First-principles data

Compound, Space group, Case, Theory, Density of states within about 0.4 eV of the Fermi level [states/eV per atom]
tetragonal Ir9 Ni1 W2, P4/mmm, "neutral vacant tungsten site, 48-atom simulation cell", r2SCAN, 0.812